DFT results

Within HSE06+SOC, the junction between In₀.₅₆₂₅Al₀.₄₃₇₅As₀.₅₆₂₅Sb₀.₄₃₇₅ and In₀.₆₈₇₅Ga₀.₃₁₂₅As₀.₅Sb₀.₅ grown on GaSb(001) is found to have a conduction-band edge of the second layer above that of the first layer of -0.430 eV, a valence-band edge of the first layer above that of the second layer of -0.261 eV, a calculated energy gap of the first layer of 0.896 eV and a calculated energy gap of the second layer of 0.205 eV.

Within r²SCAN+rVV10, Hf(0001) on a Ga-ended Ti₂GaC(0001) substrate is found to have an interlayer distance at the interface of 2.36 Å.

Within r²SCAN+rVV10, trigonal Pr₂O₃(0001) with an InGaO₃(0001) overlayer is found to have a separation work of 1.34 J/m^2, a d_min (film–substrate) of 1.84 Å and an interface dipole barrier of -0.71 eV.

Within r²SCAN with HSE06 band edges, Ti3Cu4 on SiGe(110) (remark: this method failed its lab check) is found to have a Φ_Bn of 0.55 eV and a Φ_Bp of 0.48 eV.

Within r²SCAN, ReSi on diamond(001) is found to have an interfacial energy of 3.84 J/m^2.

the junction between Si₀.₇₁₈₇₅Ge₀.₂₈₁₂₅ and Si₀.₄₀₆₂₅Ge₀.₅₉₃₇₅ grown on Si(001) was studied in HSE06+SOC, where its conduction-band edge of the second layer above that of the first layer equals 0.124 eV, its valence-band edge of the first layer above that of the second layer equals -0.325 eV, its calculated energy gap of the first layer equals 0.915 eV and its calculated energy gap of the second layer equals 0.713 eV.

monolayer WTeSe stacked on monolayer ZrSeS was studied in r²SCAN+rVV10 with HSE06 band edges, where its conduction-band edge of the top layer above that of the bottom layer equals 0.918 eV.

Within r²SCAN, a NbRu electrode on a-ZrO₂ (remark: a learned potential made the glass) is found to have a Φ_m of the separated electrode of 4.037 eV and an unrelaxed interfacial separation energy per unit area of 3.122 J/m^2.